First-principles data

The reaction HBpin → B(pin)* + H* (HBpin = pinacolborane) on clean TiN(100) (lateral cell area: 1.16 nm²) was studied in r2SCAN+rVV10 (remark: this method missed its lab check on barriers), where its transition-state energy relative to the adsorbed state equals 1.41 eV and its transition-state energy referenced to the reactants at infinite separation equals -0.37 eV. Within ωB97M-V//r2SCAN+rVV10, the reaction O-H* + Hf(MeCp)2Me2 → O-Hf(MeCp)2Me* + CH4 (Hf(MeCp)2Me2 = dimethylbis(methylcyclopentadienyl)hafnium) at a full inhibitor layer of aniline (bound by aniline + OH* → C6H6N* + H2O; 4.2 per nm²) on a-HfO2 slab with 6.7 surface OH per nm² (lateral cell area: 1.19 nm²) (remark: not checked against measurements; crowded by its periodic images; from a constrained structure, not a true saddle; one patch of a glass that a learned potential made) is found to have a transition-state energy relative to the adsorbed state of 5.11 eV. The reaction O-MoCl3(OH)* + H2O → O-MoCl2(OH)2* + HCl (co-reactant's ligand exchange; following O-H* + MoCl5 → O-MoCl4* + HCl and then O-MoCl4* + H2O → O-MoCl3(OH)* + HCl; the grafted Mo is bonded to one O of the surface) on alpha-cristobalite SiO2 (101) surface, single silanol coverage 4.9 /nm² (1.63 nm² slab cell) was studied in r2SCAN+rVV10 (remark: this method missed its lab check on barriers), where its forward reaction barrier from the adsorbed state equals 0.89 eV, its apparent barrier referenced to separated reactants equals -0.21 eV, its reverse reaction barrier relative to the adsorbed product state equals 0.13 eV and its maximum uphill energy along the full pathway through desorption, from any state to any later one equals 1.32 eV. Within HSE06-D3(BJ)//r2SCAN+rVV10, the reaction Si-H* + Si(nPr)(OMe)3 → Si-Si(nPr)(OMe)2* + MeOH (ligand exchange on a hydrogen-ended surface) on Si(100)-(2×1), with one H on each dimer atom (1.18 nm² cell) (remark: not checked against measurements) is found to have a forward reaction barrier from the adsorbed state of 1.77 eV, an apparent barrier referenced to separated reactants of 1.14 eV, a reverse reaction barrier relative to the adsorbed product state of 1.15 eV and a maximum uphill energy along the full pathway through desorption, from any state to any later one of 1.77 eV. The reaction Ge-H* + HfCl4 → Ge-HfCl3* + HCl (ligand exchange on a hydrogen-ended surface) on Ge(100)-(2×1), with one H on each dimer atom (1.28 nm² cell) was studied in HSE06-D3(BJ)//r2SCAN+rVV10 (remark: not checked against measurements), where its forward reaction barrier from the adsorbed state equals 1.47 eV, its apparent barrier referenced to separated reactants equals 0.68 eV, its reverse reaction barrier relative to the adsorbed product state equals 0.24 eV and its maximum uphill energy along the full pathway through desorption, from any state to any later one equals 1.65 eV. The reaction O-Hf(NMe2)3* + H2O → O-Hf(NMe2)2(OH)* + HNMe2 (co-reactant's ligand exchange; following O-H* + Hf(NMe2)4 → O-Hf(NMe2)3* + HNMe2; the grafted Hf is bonded to one O and one OH of the surface) on amorphous InGaZnO4 with an areal OH density of 6.9 groups/nm² (1.16 nm² slab cell) was studied in HSE06-D3(BJ)//r2SCAN+rVV10 (remark: r2SCAN+rVV10 missed its lab check on barriers; a barrierless path may exist; a higher saddle may lie on the way; one patch of a glass that a learned potential made; other bonds change too; the saddle covers only a later part of the step), where its E_a from the start of the path equals 0.04 eV, its apparent barrier referenced to separated reactants equals -0.91 eV, its reverse reaction barrier relative to the adsorbed product state equals 0.76 eV and its maximum uphill energy along the full pathway through desorption, from any state to any later one equals 0.78 eV. The reaction TiCl4 → TiCl3* + Cl* on Ru (0001), bare (lateral cell area: 1.01 nm²) was studied in RPBE//r2SCAN+rVV10 (remark: r2SCAN+rVV10 missed its lab check on barriers; a higher saddle may lie on the way; other bonds change too), where its transition-state energy relative to the adsorbed state equals 0.15 eV and its transition-state energy referenced to the reactants at infinite separation equals -0.75 eV. The reaction Si2H6(g) → SiH3* + SiH3* (dissociative adsorption) at two bonded surface atoms (bare Ge and bare Ge) on otherwise H-passivated Si(110) surface (1.25 nm² slab cell) was studied in HSE06-D3(BJ)//r2SCAN+rVV10 with a ωB97M-V cluster correction (remark: r2SCAN+rVV10 missed its lab check on barriers), where its forward reaction barrier from the adsorbed state equals 0.90 eV, its apparent barrier referenced to separated reactants equals 0.39 eV, its reverse activation energy equals 2.66 eV and its E_a,overall (largest energy increase from any state to a later one) equals 0.90 eV. Within HSE06-D3(BJ)//r2SCAN+rVV10, the reaction O-H* + O-InMe2* → (O)2InMe* + CH4 (later ligand exchange; following O-H* + InMe3 → O-InMe2* + CH4; the grafted In is bonded to one O and one OH of the surface) on α-phase Al2O3(0001) surface after hydroxylation, with an areal density of bridging OH of 15.3 nm⁻² (1.37 nm² slab cell) (remark: r2SCAN+rVV10 missed its lab check on barriers) is found to have an activation energy E_a of 0.96 eV and a reverse reaction barrier relative to the adsorbed product state of 1.59 eV. The reaction Si (adatom) + In (top layer) → Si (top layer) + In (adatom) (an adatom's exchange into the top layer) on bare InN(10-10) surface (1.61 nm² slab cell) was studied in HSE06-D3(BJ)//r2SCAN+rVV10 (remark: not checked against measurements; a carrier lies partly on the slab's underside; its electronic state is in doubt), where its reaction barrier starting from an intermediate, E_act equals 1.00 eV and its reverse activation energy equals 3.18 eV. Within RPBE//r2SCAN+rVV10, the reaction N-H* + N-SiCl3* → (N)2SiCl2* + HCl (later ligand exchange; following N-H* + SiCl4 → N-SiCl3* + HCl; the grafted Si is bonded to one NH of the surface) on β-Si3N4(0001) with 6.0 NH2 and 6.0 NH per nm² (1.50 nm² cell) (remark: r2SCAN+rVV10 missed its lab check on barriers) is found to have an activation energy E_a of 2.53 eV and a reverse reaction barrier relative to the adsorbed product state of 1.71 eV. Within optB88-vdW//r2SCAN+rVV10, the reaction BuSH → C4H9S* + H* (by C-H scission; BuSH = butanethiol) on bare (010) surface plane of NiSi (Pnma indexing, shortest cell edge along b) (lateral cell area: 1.13 nm²) (remark: r2SCAN+rVV10 missed its lab check on barriers; the slab has a lower form) is found to have a transition-state energy relative to the adsorbed state of 1.19 eV and a transition-state energy referenced to the reactants at infinite separation of -0.02 eV. Within RPBE//r2SCAN+rVV10, the reaction Hf(NEtMe)4 → C12H31HfN4* + H* (by C-H scission, with further changes of bonds; Hf(NEtMe)4 = tetrakis(ethylmethylamido)hafnium) on bare C54 TiSi2(001) surface (lateral cell area: 1.57 nm²) (remark: r2SCAN+rVV10 missed its lab check on barriers; includes a rearrangement of the surface; other bonds change too; the slab has a lower form) is found to have a transition-state energy relative to the adsorbed state of 1.36 eV. Within rev-vdW-DF2//r2SCAN+rVV10, the etch step *Co + *I → CoI(g) (the Co is an adatom, and takes I from the terrace) on Co(0001) with 1.2×10¹⁴ cm⁻² I adsorbed on the terrace (lateral cell area of 0.84 nm²) (remark: not checked against measurements; a higher saddle may lie on the way) is found to have an energy barrier of 0.18 eV and an activation energy of the reverse reaction, measured from the adsorbed products of 0.02 eV. Within r2SCAN+rVV10, the reaction O-H* + Hf(NMe2)4 → O-Hf(NMe2)3* + HNMe2 (Hf(NMe2)4 = tetrakis(dimethylamido)hafnium) at a full inhibitor layer of acetic acid (bound by AcOH + OH* → C2H3O2* + H2O; 4.1 per nm²), less one molecule per cell, on amorphous MoO3 with 4.1 OH/nm² (model of the native oxide on Mo) (lateral cell area: 1.46 nm²) (remark: not checked against measurements; a structure isn't fully relaxed; from a constrained structure, not a true saddle; its electronic state is in doubt; one patch of a glass that a learned potential made; the reference layer relaxed to a lower form; the true top may be higher) is found to have a transition-state energy relative to the adsorbed state of 0.17 eV. The reaction Zr-O + H2O → Zr-OH + H-O of one molecule with one Zr-O bond in amorphous ZrSiO4 (at one 2.23 Å bond picked as typical, with the attacked Zr bonded to 7 O, and the leaving O to 4 Zr at angles of 97°, 109° and 140° to the bond) was studied in rev-vdW-DF2 on r2SCAN+rVV10 geometries (remark: barely checked against measurements; a learned potential made the glass; other bonds change too; probably about 0.2 eV too low, to judge by coupled cluster on molecules; the search is unsure in glasses with a metal; includes the molecule's move from another atom, where it may react more easily; the attacked bond doesn't fully break), where its reaction barrier measured from the molecule's most stable state beside the bond equals 1.65 eV. The reaction O-H* + HfCl4 → O-HfCl3* + HCl (first ligand exchange) on GaN(0001), with OH on three in four of the top Ga atoms and H2O on the rest (1.05 nm² slab cell) was studied in rev-vdW-DF2//r2SCAN+rVV10 (remark: r2SCAN+rVV10 missed its lab check on barriers; other bonds change too; the polar slab has an unscreened field), where its forward reaction barrier from the adsorbed state equals 1.04 eV, its apparent barrier referenced to separated reactants equals -0.76 eV and its reverse reaction barrier relative to the adsorbed product state equals 0.66 eV. Within r2SCAN+rVV10, the reaction OH* + aniline → NHPh* + H2O (surface group's replacement) on hydroxylated cubic bixbyite Y2O3(111) with 3.1 bridging OH groups per nm² (1.94 nm² slab cell) (remark: not checked against measurements; a higher saddle may lie on the way; the product isn't quite the equation's) is found to have a forward reaction barrier from the adsorbed state of 0.86 eV, an apparent barrier referenced to separated reactants of -0.58 eV, an activation energy of the reverse reaction starting from an intermediate of 0.21 eV and a maximum uphill energy along the full pathway through desorption, from any state to any later one of 2.12 eV. Within optB88-vdW//r2SCAN+rVV10, the reaction MoOCl4 → MoOCl3* + Cl* at a full inhibitor layer of acetylacetone (enol) (bound by Hacac → C5H7O2* + ½ H2; 3.3 per nm²) on bare Mo(110) (1.54 nm² cell) (remark: not checked against measurements; an unconfirmed saddle; the adsorbed precursor is ionized, so this holds only at about one per cell) is found to have a transition-state energy relative to the adsorbed state of 1.05 eV. Within RPBE//r2SCAN+rVV10, the etch step CCl4(g) → CCl3 (on 2 Pd) + Cl (on 3 Pd), where the CCl3 is held only through its Cl, with no bond from its C to the surface (CCl4 breaking its C-Cl bond) on uncovered Pd(111) surface (lateral cell area of 1.05 nm²) (remark: not checked against measurements; a barrierless path may exist; its electronic state is in doubt) is found to have an intrinsic barrier from the adsorbed state of 0.08 eV, an energy of the TS referenced to the separated reactants of 0.65 eV and an E_a,overall (largest rise from any state to a later one) of 0.65 eV. Within optB88-vdW//r2SCAN+rVV10, the reaction BuSH → SBu* + H* (by S-H scission; BuSH = butanethiol) on Pt (111), bare (lateral cell area: 1.07 nm²) (remark: r2SCAN+rVV10 missed its lab check on barriers; its electronic state is in doubt) is found to have a transition-state energy relative to the adsorbed state of 0.20 eV and a transition-state energy referenced to the reactants at infinite separation of -1.53 eV. The reaction Ti-O + H2O → Ti-OH + H-O of one molecule with one Ti-O bond in non-crystalline TiSi2O6 (attack at Ti with 5 O nearest neighbors, breaking a typical 1.8 Å bond to O, which has 1 Si and 1 Ti as neighbors and a bond angle of 123°) was studied in r2SCAN+rVV10 (remark: barely checked against measurements; a learned potential made the glass; other bonds change too; probably about 0.2 eV too low, to judge by coupled cluster on molecules; the search is unsure in glasses with a metal; includes the molecule's move from another atom, where it may react more easily; the attacked bond doesn't fully break; a higher saddle may lie on the way), where its reaction barrier measured from the molecule's most stable state beside the bond equals 1.18 eV. The reaction Si-O + NH3 → Si-NH2 + H-O of one molecule with one Si-O bond in borophosphosilicate glass with three B and two P to 14 Si (modelled as Si28B6P4O75) (at the bond with the lowest transition state found) was studied in r2SCAN+rVV10 (remark: barely checked against measurements; the glass is a bond-switching model; probably about 0.2 eV too low, to judge by coupled cluster on molecules), where its reaction barrier measured from the molecule's most stable state beside the bond equals 0.64 eV. The reaction ethanedithiol → C2H5S2* + H* (by S-H scission; ethanedithiol = 1,2-ethanedithiol) on bare W(110) (1.13 nm² cell) was studied in optB88-vdW//r2SCAN+rVV10 (remark: r2SCAN+rVV10 missed its lab check on barriers), where its transition-state energy relative to the adsorbed state equals 0.31 eV and its transition-state energy referenced to the reactants at infinite separation equals -2.23 eV.